First-principles data

LAK with a full core hole on r²SCAN geometries run on underdense amorphous InGaZnO4 of density 5.24 g/cm³, O atom (neighbours Zn at 1.92 Å (which has 4 O), Zn at 2.00 Å (4 O), In at 2.21 Å (5 O), In at 2.23 Å (6 O)), defect-free, melt-quenched sample 5, broadened by 1 eV, energy scale aligned to the experimental peak of ZnO (remark: not checked against measurements; a learned potential made the glass) finished: O K-edge σ_abs at peak 1 of 2 = 1.15 Mb, σ_abs at O K-edge peak 2 of 2 = 0.70 Mb
r²SCAN with half a core hole run on In-Ga-Zn oxide (amorphous, 1:4:1 metal atomic ratio), O atom (of a hydroxyl; neighbours Ga at 1.94 Å (which has 4 O), Zn at 2.04 Å (4 O); H at 0.970 Å; 0.97 Å from the defect) at interstitial H (charge +1; as a hydroxyl; nearest metals Ga at 2.5 Å, Zn at 2.5 Å, In at 3.0 Å, Ga at 3.4 Å and In at 3.4 Å), 1 eV broadening applied, energy calibrant: measured ZnO peak (remark: not checked against measurements; a learned potential made the glass) finished: O K-edge σ_abs at peak 1 of 2 = 1.41 Mb, σ_abs at O K-edge peak 2 of 2 = 1.00 Mb
r²SCAN with a full core hole run on amorphous Ga-Zn-O with Ga:Zn = 1:5, O atom (neighbours Zn at 1.94 Å (which has 4 O), Zn at 1.97 Å (4 O), Zn at 1.98 Å (4 O), Zn at 2.05 Å (3 O); 2.85 Å from the defect) at an O vacancy (charge 0; the missing O was bonded to 4 Zn; nearest metals Zn at 1.3 Å, Zn at 1.7 Å, Zn at 1.8 Å, Zn at 2.9 Å and Zn at 3.5 Å), 1 eV broadening applied, energy calibrant: measured ZnO peak (remark: not checked against measurements; a learned potential made the glass) finished: O K-edge σ_abs at peak 1 of 2 = 1.22 Mb, σ_abs at O K-edge peak 2 of 2 = 0.56 Mb
LAK with a full core hole on r²SCAN geometries run on amorphous Ga-Zn-O with Ga:Zn = 5:1, O atom (neighbours Ga at 1.80 Å (which has 4 O), Ga at 1.87 Å (4 O), Ga at 2.17 Å (5 O)), defect-free, melt-quenched sample 5, broadened by 1 eV, energy scale aligned to the experimental peak of ZnO (remark: not checked against measurements; a learned potential made the glass) finished: O K-edge σ_abs at peak 1 of 4 = 1.11 Mb, σ_abs at O K-edge peak 2 of 4 = 0.75 Mb, O K-edge absorption cross section at the 3rd of 4 peaks = 0.80 Mb, peak absorption cross section σ_peak at the oxygen K edge (4th peak out of 4) = 0.43 Mb
r²SCAN with a full core hole run on amorphous In-Zn-O with In:Zn = 1:1, mean spectrum of 8 random O atoms, defect-free, melt-quenched sample 7, broadened by 1 eV, energy scale aligned to the experimental peak of ZnO (remark: not checked against measurements; a learned potential made the glass) finished: O K-edge σ_abs at peak 1 of 2 = 0.84 Mb, σ_abs at O K-edge peak 2 of 2 = 0.78 Mb
r²SCAN with half a core hole run on amorphous In-Zn-O with In:Zn = 1:5, O atom (neighbours Zn at 1.89 Å (which has 3 O), Zn at 1.95 Å (4 O), Zn at 2.10 Å (5 O), In at 2.19 Å (5 O)), defect-free, melt-quenched sample 6, broadened by 1 eV, energy scale aligned to the experimental peak of ZnO (remark: not checked against measurements; a learned potential made the glass) finished: O K-edge σ_abs at peak 1 of 4 = 0.97 Mb, σ_abs at O K-edge peak 2 of 4 = 0.86 Mb, O K-edge absorption cross section at the 3rd of 4 peaks = 0.80 Mb, peak absorption cross section σ_peak at the oxygen K edge (4th peak out of 4) = 0.86 Mb
LAK with a full core hole on r²SCAN geometries run on amorphous In-Zn-O with In:Zn = 2:1, O atom (neighbours Zn at 2.00 Å (which has 4 O), Zn at 2.01 Å (4 O), In at 2.15 Å (6 O), Zn at 2.20 Å (5 O)), defect-free, melt-quenched sample 2, broadened by 1 eV, energy scale aligned to the experimental peak of ZnO (remark: not checked against measurements; a learned potential made the glass) finished: O K-edge σ_abs at peak 1 of 4 = 1.07 Mb, σ_abs at O K-edge peak 2 of 4 = 0.74 Mb, O K-edge absorption cross section at the 3rd of 4 peaks = 0.50 Mb, peak absorption cross section σ_peak at the oxygen K edge (4th peak out of 4) = 0.38 Mb
r²SCAN with a full core hole run on amorphous In-Zn oxide (In:Zn = 1:2), O atom (neighbours Zn at 2.00 Å (which has 4 O), Zn at 2.03 Å (5 O), In at 2.13 Å (5 O), In at 2.19 Å (5 O)), defect-free, quenched sample 3, 1 eV broadening, energy scale calibrated to ZnO's measured peak (remark: not checked against measurements; a learned potential made the glass) finished: O K-edge σ_abs at peak 1 of 3 = 1.10 Mb, σ_abs at O K-edge peak 2 of 3 = 0.82 Mb, O K-edge absorption cross section at the 3rd of 3 peaks = 0.42 Mb